Formula & System & Theory & Remark & Result \\
\hline
reaction Mo(N(CH3)2)4* + O* → Mo(CH3NCH2)(N(CH3)2)3* + OH* on Mo(110) precovered with 9.1 O per nm² & slab cell with a surface area of 1.75 nm² & rev-vdW-DF2 & - & C-H bond length in the transition state (breaking bond) 1.43 Å; H···O distance in the TS geometry (bond making) 1.21 Å; transition-state imaginary-mode wavenumber with immobile slab atoms, sign dropped 1240 cm⁻¹; Q$_{ads}$^TS (Bader, net) -0.98 e; ΔZPE‡ (forward) -0.12 eV \\
surface reaction CH$_3$CHC_ads → CH$_2$CHC_ads + H_ads on single-crystal Ir(211) & - & rev-vdW-DF2 & - & C-H bond length in the transition state (breaking bond) 1.43 Å; transition-state imaginary-mode wavenumber with immobile slab atoms, sign dropped 706 cm⁻¹; Q$_{ads}$^TS (Bader, net) -0.32 e; ΔZPE‡ (forward) -0.13 eV \\
conversion of the ring species cyclo[CCHCH(O)CHCHCH]* to cyclo[CCCH(O)CHCHCH]* with release of H* onto Ru(10$\bar{1}$5) & - & rev-vdW-DF2 & - & C-H bond length in the transition state (breaking bond) 1.55 Å; transition-state imaginary-mode wavenumber with immobile slab atoms, sign dropped 822 cm⁻¹; Q$_{ads}$^TS (Bader, net) -1.29 e; ΔZPE‡ (forward) -0.14 eV \\
surface decomposition of CHOH* to COH* + H* on the Al termination of RuAl(100) & - & rev-vdW-DF2 & - & C-H bond length in the transition state (breaking bond) 1.92 Å; transition-state imaginary-mode wavenumber with immobile slab atoms, sign dropped 616 cm⁻¹; Q$_{ads}$^TS (Bader, net) -1.90 e; ΔZPE‡ (forward) -0.14 eV \\
reaction Ti(CH3CH(CH3)O)* → Ti(CH3C(CH3)O)* + H* on Al-terminated γ-TiAl(110) & - & rev-vdW-DF2 & the barrier may be too low, as DFT didn't follow the whole path & C-H bond length in the transition state (breaking bond) 1.60 Å; transition-state imaginary-mode wavenumber with immobile slab atoms, sign dropped 787 cm⁻¹; Q$_{ads}$^TS (Bader, net) -0.39 e; ΔZPE‡ (forward) -0.18 eV \\
the reaction Ni(acac)2* → Ni(CH3C(O)CC(CH3)O)(acac)* + H* on Al/Ni-terminated NiAl(110) & acac: acetylacetonate & rev-vdW-DF2 & a much lower path may exist & C-H bond length in the transition state (breaking bond) 1.57 Å; transition-state imaginary-mode wavenumber with immobile slab atoms, sign dropped 859 cm⁻¹; Q$_{ads}$^TS (Bader, net) -1.44 e; ΔZPE‡ (forward) -0.13 eV \\
conversion of adsorbed CH$_3$C(CH)NC and adsorbed oxygen into adsorbed CH$_3$C(C)NC and adsorbed OH on Ni(111) & - & rev-vdW-DF2 & - & C-H bond length in the transition state (breaking bond) 1.45 Å; H···O distance in the TS geometry (bond making) 1.28 Å; transition-state imaginary-mode wavenumber with immobile slab atoms, sign dropped 1681 cm⁻¹; Q$_{ads}$^TS (Bader, net) -1.42 e; ΔZPE‡ (forward) -0.14 eV \\
surface reaction CHCHCHO_ads → CHCHCO_ads + H_ads on single-crystal Cu(111) & - & rev-vdW-DF2 & - & C-H bond length in the transition state (breaking bond) 1.69 Å; transition-state imaginary-mode wavenumber with immobile slab atoms, sign dropped 642 cm⁻¹; Q$_{ads}$^TS (Bader, net) -0.68 e; ΔZPE‡ (forward) -0.19 eV \\